Task: estimate the ωB97M-V//ωB97X-D3(BJ) result for the gas-phase dissociation WF2(NH2)⁺ → WF2⁺ + NH2 (remark: not checked against measurements; a ground state's spin is unsure).
Answer: dissociation energy at 0 K 4.63 eV

Task: estimate the ωB97M-V//ωB97X-D3(BJ) result for anion dissociation (IrH2Cl⁻ → IrHCl + H⁻, gas phase) (remark: not checked against measurements).
Answer: dissociation energy at 0 K 4.83 eV

Q: What does ωB97M-V//ωB97X-D3(BJ) give for the gas-phase dissociation Cu(acac)(NH3)⁺ → Cu(acac)⁺ + NH3 (acac: acetylacetonato) (remark: not checked against measurements; the double hybrid and the other functionals disagree)?
A: The dissociation energy at 0 K is 2.31 eV.

Task: estimate the ωB97M-V//ωB97X-D3(BJ) result for the gas-phase dissociation Ga(O2CH)2⁻ (rearranged) → Ga(O2CH)⁻ (rearranged) + O2CH (remark: not checked against measurements).
Answer: dissociation energy at 0 K 4.95 eV

Task: estimate the ωB97M-V//ωB97X-D3(BJ) result for the dissociation of gas-phase AuF⁺ into Au⁺ and F (remark: not checked against measurements; includes a large, rough spin-orbit shift).
Answer: dissociation energy at 0 K 1.20 eV

Q: What does ωB97M-V//ωB97X-D3(BJ) give for the gas-phase dissociation Hf(NMe2)4⁺ → Hf(NMe2)3 + NMe2⁺ (remark: not checked against measurements; a ground state's spin is unsure; the ion is taken intact, though it has a lower isomer)?
A: The dissociation energy at 0 K is 6.02 eV.

Task: estimate the ωB97M-V//ωB97X-D3(BJ) result for the gas-phase dissociation SnMeF3⁺ → SnMeF2 + F⁺ (remark: not checked against measurements).
Answer: dissociation energy at 0 K 10.76 eV

Task: estimate the ωB97M-V//ωB97X-D3(BJ) result for the gas-phase dissociation ScH2(NH2)⁺ (rearranged) → ScH2⁺ + NH2 (remark: not checked against measurements; a ground state's spin is unsure).
Answer: dissociation energy at 0 K 4.17 eV

Task: estimate the ωB97M-V//ωB97X-D3(BJ) result for the gas-phase reaction AsH(CF3)⁻ → As(CF3)⁻ + H (remark: not checked against measurements).
Answer: dissociation energy at 0 K 3.10 eV

Q: What does ωB97M-V//ωB97X-D3(BJ) give for the gas-phase dissociation InCl(NEt2)⁺ → InCl + NEt2⁺ (rearranged) (remark: not checked against measurements; the ion is at best metastable)?
A: The dissociation energy at 0 K is -1.28 eV.

Task: estimate the ωB97M-V//ωB97X-D3(BJ) result for the gas-phase dissociation AsEt⁺ → As + C2H5⁺ (remark: not checked against measurements).
Answer: dissociation energy at 0 K 1.92 eV

Task: estimate the ωB97M-V//ωB97X-D3(BJ) result for the dissociation of gas-phase Nb(O)H⁺ into NbH⁺ and O (remark: not checked against measurements; unsure, as CCSD(T) disagrees).
Answer: dissociation energy at 0 K 6.87 eV

Task: estimate the ωB97M-V//ωB97X-D3(BJ) result for the gas-phase dissociation Mo(NtBu)F⁺ → MoF + NtBu⁺ (rearranged) (remark: not checked against measurements).
Answer: dissociation energy at 0 K 3.21 eV

Task: estimate the ωB97M-V//ωB97X-D3(BJ) result for the gas-phase dissociation WF5(NEtMe)⁻ → WF4(NEtMe) + F⁻ (remark: not checked against measurements).
Answer: dissociation energy at 0 K 3.72 eV

Task: estimate the ωB97M-V//ωB97X-D3(BJ) result for loss of F⁺ from gas-phase SiOFBr⁺ leaving neutral SiOBr (remark: not checked against measurements).
Answer: dissociation energy at 0 K 12.62 eV

Q: What does ωB97M-V//ωB97X-D3(BJ) give for the gas-phase dissociation HfCl(NMe2)⁺ → HfCl⁺ + NMe2 (remark: not checked against measurements; spin-contaminated)?
A: The dissociation energy at 0 K is 4.37 eV.

Task: estimate the ωB97M-V//ωB97X-D3(BJ) result for the gas-phase dissociation RuCl3Br⁺ → RuCl3 + Br⁺ (remark: not checked against measurements).
Answer: dissociation energy at 0 K 3.88 eV

Task: estimate the ωB97M-V//ωB97X-D3(BJ) result for loss of Cl⁺ from gas-phase WO2Cl⁺ leaving neutral WO2 (remark: not checked against measurements; spin-contaminated).
Answer: dissociation energy at 0 K 8.25 eV

Q: What does ωB97M-V//ωB97X-D3(BJ) give for the gas-phase dissociation VMe⁻ → V + CH3⁻ (remark: not checked against measurements; a ground state's spin is unsure)?
A: The dissociation energy at 0 K is 2.83 eV.

Task: estimate the ωB97M-V//ωB97X-D3(BJ) result for the gas-phase dissociation ZrCl4(AsH3)⁻ → ZrCl4⁻ + AsH3 (remark: not checked against measurements).
Answer: dissociation energy at 0 K 0.23 eV

Task: estimate the ωB97M-V//ωB97X-D3(BJ) result for the gas-phase dissociation Zn(allyl)Me⁻ → ZnMe⁻ + allyl (remark: not checked against measurements; the ion is at best metastable).
Answer: dissociation energy at 0 K 1.35 eV

Task: estimate the ωB97M-V//ωB97X-D3(BJ) result for the gas-phase dissociation Zr(MeCp)2Me(OMe)⁻ → Zr(MeCp)Me(OMe) + MeCp⁻ (remark: not checked against measurements; the ion is at best metastable).
Answer: dissociation energy at 0 K 2.31 eV

Task: estimate the ωB97M-V//ωB97X-D3(BJ) result for the gas-phase reaction YOF⁻ → YF⁻ + O (remark: not checked against measurements).
Answer: dissociation energy at 0 K 7.04 eV

Task: estimate the ωB97M-V//ωB97X-D3(BJ) result for loss of F⁺ from gas-phase ReO2F⁺ leaving neutral ReO2 (remark: not checked against measurements).
Answer: dissociation energy at 0 K 13.20 eV

Task: estimate the ωB97M-V//ωB97X-D3(BJ) result for the gas-phase dissociation GaH3(py)⁻ → GaH2(py)⁻ + H (py: pyridine) (remark: not checked against measurements; a ground state's spin is unsure; spin-contaminated).
Answer: dissociation energy at 0 K 3.43 eV

Task: estimate the ωB97M-V//ωB97X-D3(BJ) result for the gas-phase dissociation SiH3(iBu)⁺ → SiH2(iBu) + H⁺ (remark: not checked against measurements).
Answer: dissociation energy at 0 K 7.89 eV

Task: estimate the ωB97M-V//ωB97X-D3(BJ) result for anion dissociation (GeCl2(OH)⁻ → GeCl(OH) + Cl⁻, gas phase) (remark: not checked against measurements).
Answer: dissociation energy at 0 K 1.75 eV

Q: What does ωB97M-V//ωB97X-D3(BJ) give for the gas-phase dissociation SeH(SiMe3)⁻ (in loosely held pieces) → SeH + SiMe3⁻ (remark: not checked against measurements; the ion is at best metastable)?
A: The dissociation energy at 0 K is 2.04 eV.

Task: estimate the ωB97M-V//ωB97X-D3(BJ) result for loss of H⁺ from gas-phase SiH(NH2)2⁺ leaving neutral Si(NH2)2 (remark: not checked against measurements).
Answer: dissociation energy at 0 K 9.29 eV

Q: What does ωB97M-V//ωB97X-D3(BJ) give for the gas-phase dissociation CF3CH=CF2⁻ → CF2CHCF2 + F⁻ (parent molecule: 1,1,3,3,3-pentafluoropropene) (remark: not checked against measurements)?
A: The dissociation energy at 0 K is 1.72 eV.

Task: estimate the ωB97M-V//ωB97X-D3(BJ) result for the reaction Nb(NH2)3⁺(g) → Nb(NH2)2(g) + NH2⁺(g) (remark: not checked against measurements).
Answer: dissociation energy at 0 K 9.24 eV

Task: estimate the ωB97M-V//ωB97X-D3(BJ) result for the gas-phase dissociation Al(MeCp)Me⁺ → Al(MeCp)⁺ + CH3 (remark: not checked against measurements).
Answer: dissociation energy at 0 K 3.70 eV